DFT results

## Zn3Hg2MgTe6 (#156), neutral Te vacancy (V_{Te}) (site 5 of 6), 48-atom simulation cell
WC results
computed gap between the highest occupied and lowest unoccupied levels: 0.176 eV

## Ti8ZnSb2 (C2/m), (001) surface, 6.4 Å film
HSE results
electron work function: 3.54 eV